DFT results

Formula, Symmetry, Case, Method, Result
TaW3Se8, #25, "neutral native tungsten interstitial (W_i), simulation box of 24 atoms", GFN1-xTB (tight binding), density of electronic states g(E) within roughly 0.4 eV on either side of the Fermi level 0.309 states/eV per atom
Co2PtAl, #47, "(110) surface plane, 8.5 Å thick film", PBEsol, workfunction 4.97 eV
Pb3S2Se, #164, "antimony substituting for lead (Sb_Pb) (next to 6 S), 1 out of 12", PBEsol, substitution energy 1.18 eV
Th3Rh3AlGa2, #38, -, PET-MAD-S 1.6 (machine-learned potential), bulk modulus B 111 GPa